INbO6Tl2 [R3m] was studied in hybrid DFT (HSE06) (remark: doubtful: it includes the strain energy of another functional's geometry), where its energy of mixing ΔE_mix (reference states: TlIO3 and TlNbO3, both in space group R3m) equals 89.19 meV per atom.